DFT results

With vdW-DF-C09, we obtain for NbOBrI2 in C2/m (-1% biaxial strain in the (010) plane) a calculated smallest valence-to-conduction band gap at the same k-point of 0.661 eV.